Relaxed structures from a DFT study of an ordered monolayer of the amine C6H7N (R-NH2 → RNH2*, R = phenyl) on bare α-Al2O3(1-102)

They can include metastable forms, forms that only their symmetry keeps from distorting, and reference structures, such as a clean host or a free molecule. Many lattices were held, and may come from another functional. Learned potentials proposed many of the starting structures, and made any amorphous part.

A slab (24 Al, 12 C, 14 H, 2 N and 36 O atoms), relaxed in rev-vdW-DF2 with the first 20 atoms held:
88
Lattice="8.3691 -4.5089 0 2.4292 4.5089 0 0 0 36" pbc="T T F"
O 6.126 -2.041 1
O 1.942 0.214 1
O 6.597 0.615 1
O 2.412 2.869 1
Al 5.25 -0.554 1.405
Al 8.32 0.701 1.405
Al 1.066 1.7 1.405
Al 4.136 2.955 1.405
O 7.798 -3.603 1.92
O 3.613 -1.349 1.92
O 8.557 -1.103 1.92
O 4.373 1.151 1.92
Al 7.069 -1.94 2.686
Al 10.348 -0.797 2.686
Al 2.884 0.315 2.686
Al 6.163 1.457 2.686
O 5.96 -0.501 3.135
O 7.975 1.322 3.135
O 1.775 1.754 3.135
O 3.791 3.577 3.135
O 7.66 -2.359 4.429
O 9.673 -0.535 4.427
O 3.476 -0.104 4.429
O 5.488 1.72 4.427
Al 9.475 -2.453 4.822
Al 5.29 -0.199 4.822
Al 8.593 0.923 4.819
Al 4.408 3.177 4.819
O 5.415 -1.911 5.532
O 7.096 0.094 5.537
O 1.231 0.343 5.532
O 2.911 2.348 5.537
Al 7.221 -1.617 6.237
Al 3.037 0.637 6.237
Al 6.357 1.765 6.261
Al 2.173 4.019 6.261
O 7.024 -3.54 6.622
O 9.035 -1.706 6.623
O 2.839 -1.286 6.622
O 4.851 0.548 6.623
O 6.53 -1.332 7.921
O 2.346 0.923 7.92
O 6.954 1.359 7.965
O 2.77 3.613 7.965
Al 6.34 -3.289 8.355
Al 9.636 -2.117 8.365
Al 2.155 -1.035 8.355
Al 5.452 0.138 8.366
O 8.15 -2.962 9.108
O 3.965 -0.708 9.108
O 8.89 -0.477 9.134
O 4.706 1.777 9.134
Al 7.279 -1.273 9.622
Al 3.094 0.981 9.621
Al 6.586 2.002 9.831
Al 2.401 4.256 9.83
O 5.955 -2.47 10.122
O 1.77 -0.216 10.121
O 6.38 0.182 10.12
O 2.196 2.436 10.119
H 6.865 -3.423 11.225
H 2.679 -1.17 11.226
N 7.694 -3.978 11.598
N 3.507 -1.724 11.599
H 8.445 -3.312 11.83
H 4.257 -1.057 11.834
H 7.731 -0.556 12.137
H 3.544 1.696 12.134
C 9.797 -0.276 12.727
C 5.61 1.976 12.727
C 8.514 -0.819 12.861
C 4.326 1.433 12.858
H 5.139 -2.349 13.598
H 0.96 -0.094 13.595
C 6.571 1.728 13.711
C 2.391 3.985 13.71
C 8.212 -1.608 13.972
C 4.024 0.641 13.968
H 7.207 -2.021 14.084
H 3.019 0.229 14.078
C 6.257 0.95 14.823
C 2.078 3.208 14.824
C 9.171 -1.853 14.958
C 4.982 0.396 14.954
H 7.021 0.765 15.583
H 2.843 3.022 15.582
H 8.922 -2.471 15.823
H 4.733 -0.224 15.818

A slab (24 Al, 12 C, 14 H, 2 N and 36 O atoms), relaxed in rev-vdW-DF2 with the first 20 atoms held:
88
Lattice="4.1846 -2.2544 0 4.8583 9.0178 0 0 0 36" pbc="T T F"
O 1.942 0.214 1
O 2.412 2.869 1
O 4.371 4.723 1
O 4.842 7.378 1
Al 1.066 1.7 1.405
Al 4.136 2.955 1.405
Al 3.495 6.209 1.405
Al 6.565 7.464 1.405
O 3.613 -1.349 1.92
O 4.373 1.151 1.92
O 6.042 3.16 1.92
O 6.802 5.66 1.92
Al 2.884 0.315 2.686
Al 6.163 1.457 2.686
Al 5.314 4.824 2.686
Al 8.592 5.966 2.686
O 1.775 1.754 3.135
O 3.79 3.577 3.135
O 4.204 6.263 3.135
O 6.22 8.086 3.135
O 3.475 -0.105 4.43
O 5.487 1.719 4.427
O 5.904 4.404 4.43
O 7.916 6.228 4.427
Al 5.289 -0.199 4.822
Al 4.408 3.176 4.819
Al 7.719 4.31 4.822
Al 6.837 7.685 4.819
O 1.23 0.342 5.533
O 2.91 2.348 5.538
O 3.659 4.851 5.533
O 5.339 6.857 5.538
Al 3.035 0.636 6.237
Al 5.465 5.145 6.237
Al 2.172 4.018 6.26
Al 4.601 8.527 6.26
O 2.838 -1.287 6.622
O 4.849 0.548 6.623
O 5.268 3.222 6.622
O 7.278 5.056 6.623
O 2.345 0.921 7.921
O 4.774 5.43 7.921
O 2.768 3.612 7.965
O 5.197 8.12 7.965
Al 2.153 -1.037 8.354
Al 5.45 0.136 8.364
Al 4.582 3.472 8.354
Al 7.879 4.645 8.364
O 3.963 -0.71 9.109
O 4.704 1.775 9.132
O 6.393 3.799 9.109
O 7.133 6.284 9.132
Al 3.092 0.979 9.621
Al 5.521 5.488 9.621
Al 2.399 4.254 9.83
Al 4.828 8.763 9.83
O 1.767 -0.217 10.121
O 2.194 2.434 10.12
O 4.196 4.291 10.122
O 4.624 6.943 10.12
H 2.669 -1.174 11.22
H 5.1 3.335 11.222
N 3.499 -1.725 11.597
N 5.929 2.784 11.598
H 4.248 -1.055 11.826
H 6.68 3.452 11.827
H 3.539 1.696 12.14
H 5.968 6.204 12.142
C 5.605 1.98 12.729
C 8.034 6.49 12.728
C 4.322 1.437 12.865
C 6.751 5.945 12.866
H 0.95 -0.077 13.595
H 3.379 4.428 13.6
C 2.383 3.993 13.714
C 4.813 8.504 13.711
C 4.022 0.647 13.977
C 6.454 5.155 13.978
H 3.018 0.229 14.085
H 5.451 4.735 14.088
C 2.07 3.218 14.83
C 4.503 7.729 14.828
C 4.981 0.408 14.964
C 7.415 4.917 14.964
H 2.833 3.037 15.591
H 5.268 7.549 15.588
H 4.733 -0.209 15.831
H 7.169 4.3 15.831

A slab (24 Al, 12 C, 14 H, 2 N and 36 O atoms), relaxed in rev-vdW-DF2 with the first 20 atoms held:
88
Lattice="-1.7554 6.7633 0 -6.6137 -2.2544 0 0 0 36" pbc="T T F"
O -4.201 0.615 1
O -2.243 2.468 1
O -6.427 4.723 1
O -1.772 5.124 1
Al -5.548 -0.554 1.405
Al -2.478 0.701 1.405
Al -6.663 2.955 1.405
Al -3.119 3.955 1.405
O -0.571 0.906 1.92
O -6.425 1.151 1.92
O -4.756 3.16 1.92
O -3.996 5.66 1.92
Al -4.635 1.457 2.686
Al -1.3 2.569 2.686
Al -5.485 4.824 2.686
Al -2.206 5.966 2.686
O -4.839 -0.501 3.135
O -2.823 1.323 3.135
O -7.008 3.577 3.135
O -2.41 4.008 3.135
O -5.31 1.72 4.427
O -0.709 2.151 4.429
O -4.894 4.405 4.429
O -2.881 6.229 4.427
Al -5.508 -0.197 4.822
Al -2.205 0.924 4.82
Al -6.389 3.178 4.82
Al -3.079 4.312 4.822
O -3.702 0.096 5.538
O -2.953 2.6 5.533
O -1.273 4.605 5.538
O -7.138 4.854 5.533
Al -1.148 2.894 6.239
Al -5.332 5.148 6.239
Al -4.44 1.767 6.262
Al -2.011 6.276 6.262
O -5.947 0.55 6.624
O -1.345 0.971 6.623
O -5.53 3.225 6.623
O -3.518 5.059 6.624
O -4.267 -1.329 7.922
O -1.838 3.18 7.922
O -3.844 1.362 7.966
O -8.029 3.616 7.966
Al -5.346 0.142 8.367
Al -2.029 1.222 8.357
Al -6.214 3.477 8.357
Al -2.917 4.651 8.367
O -6.832 -0.704 9.111
O -1.907 -0.474 9.136
O -6.092 1.781 9.135
O -4.403 3.805 9.111
Al -1.09 3.24 9.624
Al -5.275 5.494 9.624
Al -4.212 2.005 9.834
Al -1.783 6.514 9.836
O -4.418 0.186 10.122
O -2.414 2.042 10.124
O -6.599 4.297 10.124
O -1.988 4.694 10.122
H -1.504 1.093 11.228
H -5.687 3.346 11.23
N -0.676 0.538 11.604
N -4.858 2.792 11.604
H -6.537 -1.051 11.836
H -4.105 3.459 11.833
H -3.07 -0.55 12.138
H -7.247 1.699 12.143
C -1.007 -0.264 12.738
C -5.184 1.992 12.739
C -6.467 1.446 12.873
C -4.046 5.956 12.868
H -3.229 2.193 13.616
H -7.424 4.442 13.622
C -4.225 1.758 13.729
C -1.807 6.261 13.73
C -6.771 0.667 13.991
C -4.354 5.172 13.981
H -1.161 2.507 14.101
H -5.36 4.759 14.087
C -4.541 0.991 14.849
C -2.126 5.49 14.846
C -5.815 0.436 14.983
C -3.401 4.935 14.975
H -3.779 0.816 15.613
H -7.981 3.057 15.612
H -3.655 4.321 15.842
H -6.066 -0.173 15.854

A slab (36 Al, 12 C, 14 H, 2 N and 54 O atoms), relaxed in rev-vdW-DF2 with the first 30 atoms held:
118
Lattice="12.5537 -6.7633 0 2.4292 4.5089 0 0 0 36" pbc="T T F"
O 10.311 -4.295 1
O 6.126 -2.041 1
O 10.781 -1.64 1
O 1.942 0.214 1
O 6.597 0.615 1
O 2.412 2.869 1
Al 9.435 -2.809 1.405
Al 12.505 -1.554 1.405
Al 5.251 -0.554 1.405
Al 8.32 0.701 1.405
Al 1.066 1.7 1.405
Al 4.136 2.955 1.405
O 11.982 -5.858 1.92
O 7.798 -3.603 1.92
O 12.742 -3.358 1.92
O 3.613 -1.349 1.92
O 8.558 -1.104 1.92
O 4.373 1.151 1.92
Al 11.253 -4.194 2.686
Al 14.532 -3.052 2.686
Al 7.069 -1.94 2.686
Al 10.348 -0.797 2.686
Al 2.884 0.315 2.686
Al 6.163 1.457 2.686
O 10.144 -2.755 3.135
O 12.16 -0.932 3.135
O 5.96 -0.501 3.135
O 7.975 1.322 3.135
O 1.775 1.754 3.135
O 3.791 3.577 3.135
O 11.843 -4.614 4.429
O 13.857 -2.787 4.428
O 7.66 -2.363 4.43
O 9.669 -0.537 4.43
O 3.476 -0.103 4.428
O 5.488 1.719 4.429
Al 13.653 -4.707 4.816
Al 9.473 -2.461 4.823
Al 12.776 -1.327 4.824
Al 5.291 -0.203 4.824
Al 8.59 0.923 4.823
Al 4.415 3.179 4.816
O 9.6 -4.169 5.538
O 11.281 -2.165 5.533
O 5.413 -1.913 5.532
O 7.093 0.089 5.538
O 1.236 0.348 5.532
O 2.913 2.353 5.532
Al 7.222 -1.623 6.248
Al 10.528 -0.495 6.249
Al 3.037 0.648 6.238
Al 2.172 4.023 6.238
Al 11.399 -3.866 6.257
Al 6.357 1.76 6.257
O 11.222 -5.793 6.63
O 13.221 -3.959 6.616
O 7.014 -3.546 6.629
O 9.037 -1.727 6.629
O 2.847 -1.278 6.616
O 4.845 0.551 6.63
O 6.539 -1.332 7.924
O 11.147 -0.906 7.924
O 2.333 0.94 7.934
O 2.803 3.596 7.934
O 10.756 -3.598 7.96
O 6.935 1.371 7.96
Al 13.771 -4.367 8.343
Al 2.204 -1.044 8.343
Al 10.535 -5.51 8.377
Al 6.311 -3.28 8.374
Al 9.646 -2.168 8.374
Al 5.46 0.133 8.377
O 12.341 -5.237 9.147
O 8.14 -2.986 9.128
O 13.106 -2.72 9.119
O 3.945 -0.693 9.121
O 8.885 -0.478 9.129
O 4.693 1.791 9.145
Al 3.089 1.003 9.638
Al 2.441 4.262 9.637
Al 7.272 -1.291 9.66
Al 10.778 -0.272 9.661
Al 11.463 -3.539 9.85
Al 6.596 1.994 9.847
O 10.074 -4.729 10.102
O 5.944 -2.472 10.101
O 10.522 -2.03 10.101
O 1.742 -0.169 10.15
O 6.367 0.179 10.099
O 2.202 2.492 10.15
H 13.385 -4.011 11.302
H 2.708 -1.183 11.308
N 12.429 -3.708 11.624
N 3.485 -1.816 11.625
H 12.483 -2.74 11.969
H 4.262 -1.24 11.98
H 0.852 0.665 12.298
H 3.383 2.208 12.324
C 11.894 -4.586 12.619
C 5.476 1.75 12.608
C 12.506 -5.822 12.86
C 4.11 1.593 12.867
H 7.474 1.071 13.037
H 10.257 -3.269 13.096
C 10.739 -4.225 13.32
C 6.414 0.958 13.279
C 14.396 -2.178 13.819
C 3.687 0.656 13.817
H 2.62 0.543 14.025
H 2.327 3.624 14.013
C 5.983 0.023 14.219
C 10.208 -5.095 14.271
C 13.249 -1.819 14.529
C 4.619 -0.129 14.498
H 6.719 -0.6 14.736
H 9.304 -4.808 14.816
H 4.285 -0.862 15.235
H 12.829 -2.499 15.273

A slab (36 Al, 12 C, 14 H, 2 N and 54 O atoms), relaxed in rev-vdW-DF2 with the first 30 atoms held:
118
Lattice="-5.94 9.0178 0 -6.6137 -2.2544 0 0 0 36" pbc="T T F"
O -4.201 0.615 1
O -2.243 2.468 1
O -8.386 2.869 1
O -6.427 4.723 1
O -10.612 6.977 1
O -5.957 7.378 1
Al -5.548 -0.554 1.405
Al -2.478 0.701 1.405
Al -6.662 2.955 1.405
Al -3.119 3.955 1.405
Al -10.847 5.209 1.405
Al -7.303 6.209 1.405
O -7.185 -1.349 1.92
O -6.425 1.151 1.92
O -4.756 3.16 1.92
O -8.941 5.415 1.92
O -3.996 5.66 1.92
O -8.181 7.914 1.92
Al -7.914 0.315 2.686
Al -4.635 1.457 2.686
Al -8.82 3.712 2.686
Al -5.485 4.824 2.686
Al -9.669 7.078 2.686
Al -6.391 8.221 2.686
O -4.839 -0.501 3.135
O -2.823 1.323 3.135
O -9.023 1.754 3.135
O -7.008 3.577 3.135
O -11.192 5.831 3.135
O -6.594 6.263 3.135
O -7.321 -0.105 4.427
O -5.312 1.721 4.429
O -9.497 3.978 4.428
O -4.895 4.405 4.43
O -9.079 6.659 4.432
O -7.066 8.48 4.428
Al -5.508 -0.205 4.821
Al -2.204 0.918 4.818
Al -6.392 3.184 4.822
Al -3.082 4.313 4.822
Al -10.576 5.435 4.821
Al -7.264 6.565 4.823
O -3.703 0.091 5.537
O -7.888 2.351 5.531
O -2.953 2.597 5.527
O -7.138 4.856 5.532
O -5.458 6.859 5.541
O -11.324 7.107 5.537
Al -7.764 0.643 6.228
Al -4.448 1.77 6.239
Al -5.334 5.148 6.249
Al -8.632 4.027 6.254
Al -9.517 7.399 6.25
Al -6.194 8.52 6.266
O -5.95 0.546 6.621
O -1.338 0.966 6.616
O -5.533 3.224 6.63
O -3.52 5.054 6.622
O -9.721 5.484 6.63
O -7.703 7.309 6.636
O -4.271 -1.328 7.94
O -8.447 0.919 7.914
O -3.824 1.349 7.929
O -8.039 3.631 7.943
O -6.007 5.434 7.934
O -5.603 8.136 7.974
Al -2.001 1.213 8.339
Al -5.366 0.12 8.352
Al -9.524 2.411 8.367
Al -6.241 3.504 8.371
Al -10.406 5.727 8.375
Al -7.096 6.89 8.386
O -6.844 -0.7 9.126
O -1.917 -0.468 9.143
O -6.075 1.787 9.124
O -4.398 3.786 9.13
O -10.289 4.032 9.139
O -8.603 6.064 9.135
Al -7.706 0.997 9.622
Al -4.182 2.006 9.653
Al -5.274 5.466 9.688
Al -9.468 7.751 9.656
Al -8.394 4.271 9.835
Al -5.979 8.763 9.843
O -4.429 0.227 10.114
O -2.44 2.056 10.121
O -8.593 2.448 10.064
O -6.617 4.295 10.103
O -6.182 6.952 10.114
O -10.8 6.566 10.156
H -1.506 1.133 11.25
H -9.96 5.435 11.353
N -0.747 0.494 11.626
N -9.174 4.809 11.667
H -5.055 6.058 11.856
H -6.569 -1.201 11.968
H -3.321 -0.004 12.116
H -8.478 5.371 12.173
C -4.272 5.418 12.289
C -9.579 3.65 12.402
C -1.252 -0.398 12.623
H -5.608 3.776 12.644
C -2.635 -0.585 12.743
C -4.596 4.158 12.802
C -8.631 2.918 13.125
H -7.614 3.306 13.222
H -11.852 5.783 13.332
C -6.317 7.898 13.44
C -3.637 3.4 13.471
C -8.968 1.675 13.657
C -9.069 7.517 13.677
H -10.15 7.383 13.774
H -3.883 2.408 13.859
H -8.216 1.103 14.206
C -6.819 6.981 14.363
C -8.198 6.782 14.486
H -6.125 6.409 14.983
H -8.589 6.065 15.211

A slab (36 Al, 12 C, 14 H, 2 N and 54 O atoms), relaxed in rev-vdW-DF2 with the first 30 atoms held:
118
Lattice="12.5537 -6.7633 0 2.4292 4.5089 0 0 0 36" pbc="T T F"
O 10.311 -4.295 1
O 6.126 -2.041 1
O 10.781 -1.64 1
O 1.942 0.214 1
O 6.597 0.615 1
O 2.412 2.869 1
Al 9.435 -2.809 1.405
Al 12.505 -1.554 1.405
Al 5.251 -0.554 1.405
Al 8.32 0.701 1.405
Al 1.066 1.7 1.405
Al 4.136 2.955 1.405
O 11.982 -5.858 1.92
O 7.798 -3.603 1.92
O 12.742 -3.358 1.92
O 3.613 -1.349 1.92
O 8.558 -1.104 1.92
O 4.373 1.151 1.92
Al 11.253 -4.194 2.686
Al 14.532 -3.052 2.686
Al 7.069 -1.94 2.686
Al 10.348 -0.797 2.686
Al 2.884 0.315 2.686
Al 6.163 1.457 2.686
O 10.144 -2.755 3.135
O 12.16 -0.932 3.135
O 5.96 -0.501 3.135
O 7.975 1.322 3.135
O 1.775 1.754 3.135
O 3.791 3.577 3.135
O 11.845 -4.615 4.431
O 13.854 -2.789 4.431
O 7.662 -2.359 4.427
O 9.673 -0.537 4.428
O 3.473 -0.105 4.428
O 5.487 1.721 4.428
Al 9.477 -2.457 4.823
Al 12.777 -1.329 4.823
Al 5.282 -0.202 4.815
Al 8.597 0.921 4.815
Al 1.104 2.051 4.823
Al 4.407 3.183 4.824
O 9.6 -4.166 5.533
O 11.28 -2.163 5.539
O 5.418 -1.912 5.529
O 7.095 0.093 5.529
O 1.231 0.342 5.539
O 2.911 2.346 5.533
Al 7.222 -1.612 6.234
Al 6.352 1.765 6.234
Al 11.408 -3.874 6.251
Al 14.714 -2.746 6.251
Al 10.544 -0.495 6.257
Al 3.028 0.645 6.257
O 11.201 -5.795 6.633
O 13.224 -3.975 6.633
O 7.03 -3.539 6.612
O 9.031 -1.705 6.629
O 2.85 -1.285 6.63
O 4.849 0.544 6.613
O 10.725 -3.577 7.929
O 6.512 -1.334 7.926
O 6.976 1.325 7.927
O 2.783 3.61 7.928
O 11.122 -0.876 7.961
O 2.391 0.919 7.961
Al 6.374 -3.311 8.334
Al 5.4 0.122 8.334
Al 10.497 -5.523 8.377
Al 9.646 -2.109 8.382
Al 2.174 -0.993 8.382
Al 1.282 2.349 8.377
O 12.329 -5.228 9.134
O 8.126 -2.952 9.122
O 13.076 -2.721 9.133
O 3.969 -0.743 9.136
O 8.868 -0.473 9.136
O 4.735 1.783 9.124
Al 7.265 -1.28 9.631
Al 6.606 1.983 9.632
Al 11.46 -3.529 9.662
Al 2.418 4.251 9.661
Al 10.789 -0.234 9.858
Al 3.111 0.994 9.857
O 10.134 -4.711 10.108
O 5.903 -2.45 10.136
O 10.559 -2.057 10.107
O 1.715 -0.202 10.106
O 6.378 0.202 10.136
O 2.161 2.493 10.107
H 9.083 0.827 11.249
H 4.922 0.136 11.251
N 9.939 0.337 11.616
N 4.048 0.591 11.616
H 9.676 -0.557 12.054
H 3.436 -0.112 12.054
C 8.174 -3.321 12.566
H 6.595 -1.847 12.567
H 6.495 1.062 12.573
C 4.408 1.611 12.565
H 9.895 -4.601 12.71
H 2.406 2.387 12.696
C 7.572 -2.124 12.976
C 5.739 1.741 12.98
C 9.422 -3.688 13.079
C 3.429 2.473 13.07
C 3.658 -1.785 13.914
C 8.214 -1.306 13.913
C 10.054 -2.866 14.011
C 3.785 3.451 13.999
H 4.697 -1.692 14.24
H 7.737 -0.376 14.236
H 11.033 -3.152 14.406
C 9.455 -1.675 14.435
C 2.681 -0.93 14.429
H 3.02 4.128 14.387
H 9.957 -1.033 15.162
H 2.954 -0.159 15.153
